## monoclinic HfO<sub>2</sub> in P2<sub>1</sub>/c, Ba<sub>Hf</sub>-Li<sub>i</sub> pair, in its lowest form at each charge
HSE06 results
remark: not checked against measurements
minimum principal component of the elastic dipole tensor, charge state -1, Fermi level at the valence band maximum (positive for expansion): 26.5 eV
intermediate principal value of the elastic dipole tensor (positive = expansive) for charge state -1, Fermi level at the VBM: 32.2 eV
largest principal value of the elastic dipole tensor in charge state -1 with the Fermi level at the VBM (positive for lattice expansion): 41.2 eV

## 4H-SiC, B<sub>Si</sub>-C<sub>Si</sub> pair, in its lowest form at each charge
DD-r²SCAN results
remark: the pair may not be bound; not checked against measurements
minimum principal component of the elastic dipole tensor, charge state -1, Fermi level at the valence band maximum (positive for expansion): -24.9 eV
intermediate principal value of the elastic dipole tensor (positive = expansive) for charge state -1, Fermi level at the VBM: -24.5 eV
largest principal value of the elastic dipole tensor in charge state -1 with the Fermi level at the VBM (positive for lattice expansion): -19.5 eV

## Si, Te<sub>Si</sub>-Te<sub>Si</sub> pair, in its lowest form at each charge
HSE06 results
minimum principal component of the elastic dipole tensor, charge state +1, Fermi level at the valence band maximum (positive for expansion): 13.4 eV
intermediate principal value of the elastic dipole tensor (positive = expansive) for charge state +1, Fermi level at the VBM: 13.4 eV
largest principal value of the elastic dipole tensor in charge state +1 with the Fermi level at the VBM (positive for lattice expansion): 17.6 eV

## monoclinic ZrO<sub>2</sub> in P2<sub>1</sub>/c, N<sub>O</sub>-N<sub>O</sub> pair, in its lowest form at each charge
HSE06 results
remark: the spin is unsure; the supercell may bias an open shell's anisotropy; not checked against measurements
minimum principal component of the elastic dipole tensor, charge state +2, Fermi level at the valence band maximum (positive for expansion): 2.1 eV
intermediate principal value of the elastic dipole tensor (positive = expansive) for charge state +2, Fermi level at the VBM: 5.4 eV
largest principal value of the elastic dipole tensor in charge state +2 with the Fermi level at the VBM (positive for lattice expansion): 11.4 eV

## α-Al<sub>2</sub>O<sub>3</sub> in R-3c, Y<sub>Al</sub>-O<sub>i</sub> pair, in its lowest form at each charge
r2SCAN results
remark: not checked against measurements
lowest principal value of the force dipole tensor at defect charge q = 0 (positive when it dilates the crystal): 26.3 eV
intermediate principal elastic dipole component, charge 0 (sign convention: positive = expansive): 32.1 eV
highest principal component of the elastic dipole tensor, P<sub>max</sub> (charge state 0, positive for expansion of the host): 53.4 eV

## GaN, B<sub>Ga</sub>-Be<sub>Ga</sub> pair, in its lowest form at each charge
HSE06 results
remark: not checked against measurements
lowest principal value of the force dipole tensor at defect charge q = 0 (positive when it dilates the crystal): -23.0 eV
intermediate principal elastic dipole component, charge 0 (sign convention: positive = expansive): -22.8 eV
highest principal component of the elastic dipole tensor, P<sub>max</sub> (charge state 0, positive for expansion of the host): -14.2 eV

## beta-Ga2O3 in C2/m, Cd on Ga's site, in its lowest form at each charge
r2SCAN results
remark: the supercell may bias an open shell's anisotropy; not checked against measurements
lowest principal value of the force dipole tensor at defect charge q = 0 (positive when it dilates the crystal): 9.5 eV
intermediate principal elastic dipole component, charge 0 (sign convention: positive = expansive): 11.6 eV
highest principal component of the elastic dipole tensor, P<sub>max</sub> (charge state 0, positive for expansion of the host): 11.8 eV